DFT results

When recoil-free γ-ray resonance absorption by iridium-193 in monoclinic IrPS (space group P21/c) is calculated with r2SCAN, the QS(Ir) is 1.43 mm/s, the principal EFG component Vzz at the Ir site is 9.13 ×10²¹ V/m² and the EFG asymmetry parameter η at the Ir site is 0.32.
When the 197Au Mössbauer spectrum of HgAuI3 (space group P-1) is calculated with r²SCAN+rVV10, the QS(Au) is -3.86 mm/s, the principal EFG component Vzz at the Au site is -36.2 ×10²¹ V/m² and the EFG asymmetry parameter η at the Au site is 0.16.
When recoil-free γ-ray resonance absorption by iridium-193 in orthorhombic Zr6IrZn5 (space group Cmmm) is calculated with r2SCAN, the QS(Ir) is 0.94 mm/s, the principal EFG component Vzz at the Ir site is 5.28 ×10²¹ V/m² and the EFG asymmetry parameter η at the Ir site is 0.99.
We ran r²SCAN+rVV10 on recoil-free γ-ray resonance absorption by gold-197 in orthorhombic SrLaAuTeSe2 (space group Cmcm) and found that its QS(Au) is 0.83 mm/s, its principal EFG component Vzz at the Au site is 7.44 ×10²¹ V/m² and its EFG asymmetry parameter η at the Au site is 0.55.
We ran r²SCAN+rVV10 on recoil-free γ-ray resonance absorption by iridium-193 in monoclinic PtIrS4 (space group C2/m) and found that its QS(Ir) is 1.99 mm/s, its principal EFG component Vzz at the Ir site is 12.8 ×10²¹ V/m² and its EFG asymmetry parameter η at the Ir site is 0.11.
We ran r2SCAN on recoil-free γ-ray resonance absorption by gold-197 in triclinic Ac2AuIrO8 (space group P-1) and found that its QS(Au) is -2.55 mm/s, its principal EFG component Vzz at the Au site is -21.0 ×10²¹ V/m² and its EFG asymmetry parameter η at the Au site is 0.96.
When recoil-free γ-ray resonance absorption by iridium-193 in monoclinic Ag3Pd3IrO8 (space group C2/m) is calculated with r2SCAN, the QS(Ir) is -3.04 mm/s, the principal EFG component Vzz at the Ir site is -17.7 ×10²¹ V/m² and the EFG asymmetry parameter η at the Ir site is 0.84.
When the 197Au Mössbauer spectrum of Y3Au4Sn2Si2 (space group Immm) is calculated with r2SCAN, the QS(Au) is -1.08 mm/s, the principal EFG component Vzz at the Au site is -10.2 ×10²¹ V/m² and the EFG asymmetry parameter η at the Au site is 0.05.
We ran r2SCAN on recoil-free γ-ray resonance absorption by gold-197 in monoclinic Y8RuAu2 (space group C2/m) and found that its QS(Au) is -2.26 mm/s, its principal EFG component Vzz at the Au site is -20.5 ×10²¹ V/m² and its EFG asymmetry parameter η at the Au site is 0.47.
We ran r2SCAN on the 197Au Mössbauer spectrum of Zr4Ag3Au (space group P4mm) and found that its QS(Au) is -1.59 mm/s, its principal EFG component Vzz at the Au site is -15.0 ×10²¹ V/m² and its EFG asymmetry parameter η at the Au site is 0.00.
When recoil-free γ-ray resonance absorption by iridium-193 in orthorhombic Cr2IrAl2B2 (space group Cmmm) is calculated with r2SCAN, the QS(Ir) is 0.30 mm/s, the principal EFG component Vzz at the Ir site is 1.84 ×10²¹ V/m² and the EFG asymmetry parameter η at the Ir site is 0.67.
When recoil-free γ-ray resonance absorption by iridium-193 in hexagonal Ra3Ir(CN)3 (space group P63/m) is calculated with r2SCAN, the QS(Ir) is 5.06 mm/s, the principal EFG component Vzz at the Ir site is 32.8 ×10²¹ V/m² and the EFG asymmetry parameter η at the Ir site is 0.00.